Simulation summary

The (11-20) surface of Rh3NiAl6 (space group P3m1) (6.2 Å film) was studied in PET-OMat-S (machine-learned potential), where its specific surface energy equals 1.51 J m-2.
The (110) surface plane of Ru₂Co₂CuAl₅ intermetallic (space group P4/mmm) (8.4-Å-thick slab) was studied in MACE-MPA-0 (machine-learned potential), where its specific surface energy equals 1.87 J m-2.